Calculated properties

Task: estimate the r2SCAN meta-GGA result for Ta2CrFe (No. 225) (under biaxial strain of +1% in the (001) plane).
Answer: density 13.50 g/cm^3, mean nearest-neighbour distance 2.658 angstrom, shortest Ta–X distance (X in the first shell) 2.658 angstrom, maximum distance from Ta to its first-shell neighbors 2.658 angstrom and lattice strain perpendicular to the (001) planes -0.508 %

Q: What does r2SCAN meta-GGA give for MgIrZn2 (No. 123)?
A: The density is 10.01 g/cm^3, the mean nearest-neighbour distance is 2.725 angstrom, the cell parameter a is 3.853 angstrom, the lattice constant c is 3.880 angstrom and the ⟨d_NN⟩ (Ir site, 12-fold coordination) is 2.731 angstrom.

Q: What does GGA-PBEsol give for BaLu2O3 (P-3m1)?
A: The density is 10.03 g/cm^3, the mean nearest-neighbour distance is 2.351 angstrom, the cell parameter a is 3.427 angstrom, the lattice constant c is 8.717 angstrom and the ⟨d_NN⟩ (Lu site, 6-fold coordination) is 2.313 angstrom.

Q: What does r2SCAN meta-GGA give for Al4SiGe3O14 (No. 166)?
A: The density is 4.847 g/cm^3, the mean nearest-neighbour distance is 1.854 angstrom, the cell parameter a is 6.614 angstrom, the lattice constant c is 15.68 angstrom and the first-shell ⟨d⟩ at the Al site is 2.159 angstrom.

Q: What does r2SCAN meta-GGA give for LaPdIrGe2 (I-4m2)?
A: The density is 10.10 g/cm^3, the mean nearest-neighbour distance is 2.662 angstrom, the cell parameter a is 4.294 angstrom, the lattice constant c is 10.39 angstrom and the ⟨d_NN⟩ (Pd site, 4-fold coordination) is 2.500 angstrom.

Task: estimate the r2SCAN meta-GGA result for YZr2Al6 (No. 191).
Answer: density 4.253 g/cm^3, mean nearest-neighbour distance 2.707 angstrom, cell parameter a 7.728 angstrom, lattice constant c 3.270 angstrom and ⟨d_NN⟩ (Zr site, 14-fold coordination) 3.075 angstrom

Task: estimate the r2SCAN meta-GGA result for CdZnSSe (P3m1).
Answer: density 4.987 g/cm^3, mean nearest-neighbour distance 2.467 angstrom, cell parameter a 4.062 angstrom, lattice constant c 20.18 angstrom and ⟨d_NN⟩ (Zn site, 4-fold coordination) 2.452 angstrom

Task: estimate the r2SCAN meta-GGA result for Zn2AlBiO6 (R3).
Answer: density 7.096 g/cm^3, mean nearest-neighbour distance 1.960 angstrom, cell parameter a 5.187 angstrom, lattice constant c 13.94 angstrom and ⟨d_NN⟩ (Zn site, 6-fold coordination) 2.151 angstrom

Q: What does r2SCAN meta-GGA give for AgIrS2 (No. 164)?
A: The density is 8.625 g/cm^3, the mean nearest-neighbour distance is 2.509 angstrom, the cell parameter a is 3.634 angstrom, the lattice constant c is 6.129 angstrom and the ⟨d_NN⟩ (Ag site, 8-fold coordination) is 2.887 angstrom.

Q: What does r2SCAN meta-GGA give for Nb2V3Ni (No. 166)?
A: The density is 7.596 g/cm^3, the mean nearest-neighbour distance is 2.605 angstrom, the cell parameter a is 4.909 angstrom, the lattice constant c is 12.48 angstrom and the ⟨d_NN⟩ (Nb site, 16-fold coordination) is 2.948 angstrom.

Task: estimate the r2SCAN meta-GGA result for Hf4NbWAl6 (C2/m).
Answer: density 9.054 g/cm^3, mean nearest-neighbour distance 2.855 angstrom, cell parameter a 8.305 angstrom, b lattice parameter 8.348 angstrom, lattice constant c 6.442 angstrom and β (conventional cell) 108.8 deg

As measured, unstrained BeS (ZnS type, F-43m) has a density of 2.36 g/cm³.
Q: What does r2SCAN meta-GGA give for zinc-blende beryllium sulphide (No. 216) (uniaxial strain ∥ [001]: -1%)?
A: The density is 2.368 g/cm^3, the mean nearest-neighbour distance is 2.107 angstrom, the shortest S–X distance (X in the first shell) is 2.107 angstrom, the maximum distance from S to its first-shell neighbors is 2.107 angstrom and the mean lateral strain ε_lat is 0.287 %.

Task: estimate the r2SCAN meta-GGA result for In5Al2As4P3 (No. 160).
Answer: density 4.719 g/cm^3, mean nearest-neighbour distance 2.516 angstrom, cell parameter a 4.167 angstrom, lattice constant c 71.66 angstrom and ⟨d_NN⟩ (P site, 4-fold coordination) 2.525 angstrom

Q: What does r2SCAN meta-GGA give for V4MgC2Sb (No. 187)?
A: The density is 5.713 g/cm^3, the mean nearest-neighbour distance is 2.253 angstrom, the cell parameter a is 3.102 angstrom, the lattice constant c is 13.04 angstrom and the ⟨d_NN⟩ (Mg site, 12-fold coordination) is 3.063 angstrom.

Task: estimate the r2SCAN meta-GGA result for TaAlRu3 (Cmcm).
Answer: density 11.76 g/cm^3, mean nearest-neighbour distance 2.608 angstrom, cell parameter a 4.305 angstrom, b lattice parameter 15.60 angstrom, lattice constant c 4.301 angstrom and ⟨d_NN⟩ (Al site, 14-fold coordination) 2.823 angstrom

Task: estimate the HSE06 hybrid DFT result for BePbS2 (Pmc21).
Answer: density 4.905 g/cm^3, mean nearest-neighbour distance 2.261 angstrom, cell parameter a 3.650 angstrom, b lattice parameter 8.777 angstrom, lattice constant c 5.925 angstrom and ⟨d_NN⟩ (Pb site, 4-fold coordination) 2.842 angstrom